Simulation summary

Within hybrid DFT (HSE06), Ir7Sc4Si6 (space group Im-3m) (at the r2SCAN equilibrium geometry) is found to have a Sharvin conductance per unit area through the (001) plane of 0.283 ×10¹⁵ S/m², a Sharvin conductance per unit area through the (110) plane of 0.298 ×10¹⁵ S/m² and a Sharvin conductance per unit area through the (111) plane of 0.301 ×10¹⁵ S/m².

The reaction Hf* + 4 F* + 3 HCl(g) → Hf vacancy + HfFCl3(g) + 3 HF(g) at a top Hf atom (originally bonded to 5 F and 1 O) on amorphous HfO2 film surface carrying 6.7 fluorine atoms per nm² (cell area 1.19 nm²) was studied in RPBE//r2SCAN+rVV10 (remark: r2SCAN+rVV10 missed its lab check on which materials etch; one patch of a glass that a learned potential made; the surface is metastable, as it has a lower form), where its overall reaction energy per atom removed equals 2.18 eV.

Sc on the Si site (Sc_Si) in β-N4Si3 (space group P63/m) (lowest formation energy configuration for each q) was studied in hybrid DFT (HSE06) (remark: the supercell may bias an open shell's anisotropy; not checked against measurements), where its (0/-1) charge transition level above the VBM at -1.5% hydrostatic volume change equals 0.587 eV, its (0/-1) charge transition level above the VBM at +1.5% hydrostatic volume change equals 0.593 eV, its CTL (0/-1) referenced to the valence band edge, -2% in-plane biaxial strain on (001) equals 0.454 eV, its CTL (0/-1) referenced to the valence band edge, +2% in-plane biaxial strain on (001) equals 0.745 eV, its Fermi level above EV at which the stable charge state changes between 0 and -1, for the lowest-energy defect orientation at -1% strain under uniaxial stress along [100] equals 0.576 eV and its Fermi level above EV at which the stable charge state changes between 0 and -1, for the lowest-energy defect orientation at +1% strain under uniaxial stress along [100] equals 0.622 eV.

The reaction CH3* + H* → CH4(g) (recombinative desorption) at two neighbouring rebonded atoms at a step's foot (Ge-CH3 and Ge-H) on otherwise H-saturated Si(001)(2×1) containing rebonded SB steps (surface supercell of 4.73 nm²) was studied in transition-state theory on HSE06-D3(BJ)//r2SCAN+rVV10 with a CCSD(T) cluster correction (remark: r2SCAN+rVV10 missed its lab check on barriers; a state with two lone dangling bonds may have a lower, spin-polarized form), where its log10 of k in 1/s for the activated step at a temperature of 400 °C equals -7.3, its log10 of k in 1/s for the activated step at a temperature of 600 °C equals -2.6, its log10 of k in 1/s for the activated step at a temperature of 800 °C equals 0.4 and its log10 of k in 1/s for the activated step at a temperature of 1000 °C equals 2.4.

Within DFT (r2SCAN), an O atom (bonded to 1 In, 2 Ga and 1 Zn; 2.44 Å from the defect) at interstitial H (charge -1; as a hydroxyl; nearest metals Ga at 2.3 Å, Ga at 2.4 Å, Zn at 2.4 Å, In at 2.6 Å and Zn at 2.7 Å) in InGaZnO4 (amorphous) (remark: not checked against measurements; a learned potential made the glass; it may ionize in a larger cell; metals trap two of the electrons, and in HSE06 such forms are almost never as stable as charge +1; includes a lasting rearrangement of the glass; without the cell's charged background, about 0.2 eV higher per unit of positive charge; with the core hole its sign may differ) is found to have an initial-state contribution to the O 1s binding energy shift from the average over O atoms in the defect-free film of 0.02 eV and an O 1s binding energy shift in the initial-state approximation, relative to the same atom without the defect of -0.24 eV.

The initial uptake of bis(cyclopentadienyl)dimethylhafnium after the inhibitor bis(dimethylamino)dimethylsilane (100 Pa; a layer with a one-molecule gap in each cell wherever it stays) on clean (110) surface of tungsten in comparison with amorphous SiO2 bearing 4.1 OH per square nanometer (precursor pressure of 10 Pa) was studied in transition-state theory on optB88-vdW//r2SCAN+rVV10 (no better than guessing on published processes) (remark: r2SCAN+rVV10 missed its lab check on sticking probabilities; first steps on ideal surfaces, not a film's selectivity; one patch of a glass that a learned potential made; the limits are for a further step that takes 1 s or no time; the slab has a lower form; this approach missed its lab check on selectivity; uptake on SiO2 is rough; uptake on W(110) is rough), where its lower limit of the common logarithm of the W(110)-to-SiO2 uptake-rate ratio at 150 °C equals -5.2, its lower limit of the common logarithm of the W(110)-to-SiO2 uptake-rate ratio at 250 °C equals -7.0, its lower limit of the common logarithm of the W(110)-to-SiO2 uptake-rate ratio at 350 °C equals -8.3, its log10(uptake rate on W(110) / uptake rate on SiO2) at 150 °C, upper limit equals 2.8, its log10(uptake rate on W(110) / uptake rate on SiO2) at 250 °C, upper limit equals 3.4 and its log10(uptake rate on W(110) / uptake rate on SiO2) at 350 °C, upper limit equals 3.6.

Within transition-state theory on rev-vdW-DF2//r2SCAN+rVV10 (no better than guessing on published processes), the initial uptake of tricarbonyl(trimethylenemethane)ruthenium after the inhibitor 1,3-dimethylimidazol-2-ylidene (100 Pa; a layer with a one-molecule gap in each cell wherever it stays) on bare Ru(0001) vs. methylated a-SiO2 as a SiOCH model (2.8 nm⁻² Si-CH3, 1.4 nm⁻² OH) (precursor pressure of 10 Pa) (remark: this method missed its lab check on sticking probabilities; first steps on ideal surfaces, not a film's selectivity; one patch of a glass that a learned potential made; the slab may have a lower form; this approach missed its lab check on selectivity; uptake on Ru(0001) is rough; uptake on SiOCH may be too low) is found to have a lg of the substrate-to-substrate uptake rate ratio, Ru(0001) divided by SiOCH, T = 150 °C of 2.2.

the gas-phase reaction SiH2(NEt2)2 → SiH(NEt2)2 + H was studied in r2SCAN-D4//PBE0-D3(BJ), where its bond dissociation enthalpy, ΔH_298 equals 365.5 kJ mol⁻¹.

Within r2SCAN-D4//PBE0-D3(BJ), the gas-phase reaction AlH2(EtCp) → AlH + cyclo[C(CH2CH3)CHCH2CHCH] (remark: the same calculation in ωB97M-V missed its lab check on main-group barriers; the saddle lies below the separated products; a bond opens before this saddle, over an unknown barrier) is found to have a one-step enthalpy of activation, 298 K of 190.5 kJ mol⁻¹.

the gas-phase reaction Al(iPr-amd)Cl2 → Al(CH3)Cl2 + CH3CH(CH3)NCNCH(CH3)CH3 (iPr-amd: N,N'-diisopropylacetamidinate) was studied in rev-vdW-DF2//PBE0-D3(BJ) (remark: the same calculation in ωB97M-V missed its lab check on main-group barriers; the saddle lies below the separated products; a bond opens before this saddle, over an unknown barrier), where its one-step enthalpy of activation, 298 K equals 226.6 kJ mol⁻¹.

Within BEEF-vdW on rescaled rev-vdW-DF2 geometries, a substitutional As impurity at a lattice site 2.4 Å beneath the (111) surface of Al (remark: the same calculation in rev-vdW-DF2 missed its lab check on pure metals) is found to have a substitutional incorporation energy (As source: gaseous AsH3 minus 3/2 H2, Al sink: crystalline Al) of -0.20 eV and an impurity segregation energy, E(this site) − E(same site type 4.7 Å deep) of -0.08 eV.

Within DFT (r2SCAN), Si substituting for Hf in a stack of amorphous HfO2 sandwiched between TaN(001) electrodes, with 4.8 nm⁻² of excess O (mixed N/O site (1 N, 6 O), 3.0 Å from the electrode's outermost plane at interface 1, 8.0×10¹³ cm⁻²) (remark: one site in one model) is found to have an electron transfer to the electrode from the defect (QTAIM/Bader), number of electrons of -0.05, a Si–O bond length, the shortest bond of the Si atom of 1.6 Å and a Q_Bader(Si) of 3.31 e.

Within hybrid DFT (HSE06), polar orthorhombic (Pca21) ZrO2 with Y on 12.5% of the cation sites and Ta on 12.5% of the cation sites (stress-free, one quasi-random Zr24Y4Ta4O64 cell, single domain, axis 1 the long one and 3 along the polarization as counted from fluorite) (remark: not checked against measurements) is found to have a piezoelectric modulus d33 of -2.4 pm/V, a piezoelectric modulus d31 of -8.1 pm/V, a piezoelectric modulus d32 of -2.2 pm/V, a piezoelectric modulus d15 of -5.9 pm/V, a piezoelectric modulus d24 of 7.6 pm/V and a d33,f of a substrate-clamped film along the c axis of -4.72 pm/V.

Within rev-vdW-DF2//r2SCAN+rVV10, the reaction [C4H9S]* + HfCp2Cl2 → Cl* + [C4H9S]Hf(C5H5)2Cl (HfCp2Cl2 = dichlorobis(cyclopentadienyl)hafnium) at a full inhibitor layer of butanethiol (bound by BuSH → C4H9S* + ½ H2; 6.1 per nm²) on clean Cu(111) (supercell area of 1.48 nm²) (remark: not checked against measurements; a structure isn't fully relaxed; an inhibitor lifts off the surface, over an unknown barrier; from a constrained structure, not a true saddle; its electronic state is in doubt) is found to have a ΔETS (vs. separated reactants) of 2.45 eV and a surface reaction barrier starting from the adsorbed state of 2.88 eV.

Within r2SCAN (VASP), Zr on Au's site at the intrinsic stacking fault on (111) in Au (space group Fm-3m) (ΔE = E(site) − E(bulk site)) (remark: not checked against measurements) is found to have a relative energy of the site with local hexagonal stacking at a distance of 1.2 Å from the middle of the fault of 0.039 eV, a site energy at 3.6 Å from the fault center (cubic stacking) of 0.003 eV, a site energy at 6.0 Å from the fault center (cubic stacking) of 0.009 eV and a site energy at 10.7 Å from the fault center (cubic stacking) of 0.004 eV.

Within PBE0-D3(BJ), the gas-phase reaction Ru(mmp)3 → Ru(mmp)2 + mmp (mmp: 1-methoxy-2-methyl-2-propoxo) is found to have a closest Ru···O distance to the leaving ligand in the undissociated reactant of 2.007 Å, a longest ruthenium-oxygen distance to the departing ligand in the reactant of 2.219 Å, a sum of Wiberg-Mayer bond orders to the leaving ligand of 0.76, a q_Bader(leaving ligand) in the reactant of -0.58 e and a bond snapping energy (electronic, unrelaxed fragments) of 437 kJ mol⁻¹.

a single gas-phase pair of neutral Cr and Pb atoms (most stable electronic state found, E = 0 for the dissociated atoms) was studied in scalar-relativistic PBE0 (remark: not checked against measurements; lacks spin-orbit coupling, which matters here), where its two-body interaction energy at 1.6 Å separation equals 16.44 eV, its two-body interaction energy at 1.8 Å separation equals 6.598 eV, its two-body interaction energy at 2 Å separation equals 2.217 eV, its two-body interaction energy at 2.2 Å separation equals 0.326 eV and its two-body interaction energy at 2.4 Å separation equals -0.690 eV.

Within r2SCAN+rVV10, one CH4 molecule in amorphous Si40C44H60 (SiC:H, [H] = 42 at.%) (in one cell's bottleneck (nearest atom of the empty glass 1.1 Å from its center), at the TS, where the tightest contact is H···H at 1.73 Å) (remark: the glass is a bond-switching model) is found to have a harmonic vibrational frequency of the guest's 13th highest mode with the glass atoms frozen of 330 cm⁻¹ and a harmonic vibrational frequency of the guest's 14th highest mode with the glass atoms frozen of 240 cm⁻¹.

PSn3Zr5 (space group P63/mcm) (at the r2SCAN equilibrium geometry) was studied in LAK + Boltzmann transport with a constant mean free path (remark: not checked against measurements), where its transverse Lorentz-force magnetoresistance Δρ/ρ (mean over three axes, B × MFP = 100 T nm) equals 4.6 %, its transverse Lorentz-force magnetoresistance Δρ/ρ (mean over three axes, B × MFP = 1000 T nm) equals 94 %, its three-axis-averaged longitudinal orbital magnetoresistance at Bλ = 100 T·nm equals 2.2 % and its three-axis-averaged longitudinal orbital magnetoresistance at Bλ = 1000 T·nm equals 28 %.

cleavage of the SO–Br bond in gas-phase SOBr was studied in PBE0-D3(BJ)//ωB97X-D3(BJ) (remark: not checked against measurements), where its energy required to break the bond at T = 0 K equals 1.91 eV.

Within RPBE on rescaled rev-vdW-DF2 geometries, a substitutional Ga impurity at a lattice site 4.4 Å beneath the (110) surface of W (remark: the same calculation in rev-vdW-DF2 missed its lab check on pure metals) is found to have a substitutional incorporation energy (Ga source: gaseous GaH3 minus 3/2 H2, W sink: crystalline W) of -0.38 eV.

Within harmonic transition-state theory on r2SCAN+rVV10//rev-vdW-DF2, the reaction CO* → C* + O* on Al/Ni-terminated NiAl(110) precovered with 4.3 CO per nm² (0.94 nm² cell) (remark: the same calculation in rev-vdW-DF2 missed its lab check on clean surfaces' barriers) is found to have a log10 kf(200 °C) in s⁻¹ of -4.9, a log10 kf(300 °C) in s⁻¹ of -2.0, a log10 kf(400 °C) in s⁻¹ of 0.0, a log10 of the reverse rate coefficient in s⁻¹ per surface site at 300 °C, for unit coverages of the reacting species of -5.9 and a log10 of the unblocked reaction probability per gas-surface encounter at 300 °C (no blocking by the layer) of -5.7.

Within ωB97X-D3(BJ), gaseous SeHI⁺ (doublet, cation of: hydridoiodoselenium) is found to have a harmonic wave number ν̃ of vibration 1 of 3 in order of increasing energy of 324 cm⁻¹, a harmonic wave number ν̃ of vibration 2 of 3 in order of increasing energy of 772 cm⁻¹ and a harmonic wave number ν̃ of vibration 3 of 3 in order of increasing energy of 2436 cm⁻¹.

Within r2SCAN+rVV10//rev-vdW-DF2, CCHCHCC adsorbed on IrAl(110) exposing both Al and Ir atoms (remark: the same calculation in rev-vdW-DF2 missed its lab check) is found to have a formation energy w.r.t. CH4(g) + H2(g) of 7.70 eV.